Simulation summary

With r2SCAN+U+rVV10, we obtain for monoclinic KCdFe2Br8 [C2/m] a cadmium 4d density of states at the Fermi energy per eV per cadmium atom of 0.008, an iron 3d density of states at the Fermi energy per eV per iron atom of 2.04 and a bromine 4p density of states at the Fermi energy per eV per bromine atom of 0.20.

Calculations on orthorhombic HfTi6Bi [Amm2] with r²SCAN yield a hafnium 5d density of states at the Fermi energy per eV per hafnium atom of 0.65, a titanium 3d density of states at the Fermi energy per eV per titanium atom of 1.10, a bismuth 6s density of states at the Fermi energy per eV per bismuth atom of 0.013 and a bismuth 6p density of states at the Fermi energy per eV per bismuth atom of 0.15.

With r²SCAN, we obtain for tetragonal Hf2Rh4Pt2B [I4/mmm] a hafnium 5d density of states at the Fermi energy per eV per hafnium atom of 0.061, a rhodium 4d density of states at the Fermi energy per eV per rhodium atom of 0.86, a platinum 5d density of states at the Fermi energy per eV per platinum atom of 0.55 and a boron 2p density of states at the Fermi energy per eV per boron atom of 0.060.

With r²SCAN, we obtain for triclinic MnFeB [P-1] a manganese 3d density of states at the Fermi energy per eV per manganese atom of 0.48, an iron 3d density of states at the Fermi energy per eV per iron atom of 0.49 and a boron 2p density of states at the Fermi energy per eV per boron atom of 0.12.

Calculations on tetragonal ordered LaPd2Sn1.5Ge0.5 [P-4m2] with r²SCAN yield a lanthanum 5d density of states at the Fermi energy per eV per lanthanum atom of 0.83, a lanthanum 4f density of states at the Fermi energy per eV per lanthanum atom of 0.10, a palladium 4d density of states at the Fermi energy per eV per palladium atom of 0.28, a tin 5s density of states at the Fermi energy per eV per tin atom of 0.049, a tin 5p density of states at the Fermi energy per eV per tin atom of 0.54 and a germanium 4s density of states at the Fermi energy per eV per germanium atom of 0.075.

Calculations on Li3MnU2Se6 [C2/m] with r²SCAN yield a manganese 3d density of states at the Fermi energy per eV per manganese atom of 0.093, a uranium 6d density of states at the Fermi energy per eV per uranium atom of 0.058, a uranium 5f density of states at the Fermi energy per eV per uranium atom of 0.91 and a selenium 4p density of states at the Fermi energy per eV per selenium atom of 0.055.

Calculations on monoclinic Ca2NiGa3 [Cm] with r²SCAN yield a calcium 3d density of states at the Fermi energy per eV per calcium atom of 0.29, a nickel 3d density of states at the Fermi energy per eV per nickel atom of 0.45, a gallium 4s density of states at the Fermi energy per eV per gallium atom of 0.036 and a gallium 4p density of states at the Fermi energy per eV per gallium atom of 0.31.

Calculations on tetragonal BaCoRhGe2 [I-4m2] with r²SCAN yield a barium 5d density of states at the Fermi energy per eV per barium atom of 0.17, a cobalt 3d density of states at the Fermi energy per eV per cobalt atom of 0.41, a rhodium 4d density of states at the Fermi energy per eV per rhodium atom of 0.18, a germanium 4s density of states at the Fermi energy per eV per germanium atom of 0.028 and a germanium 4p density of states at the Fermi energy per eV per germanium atom of 0.19.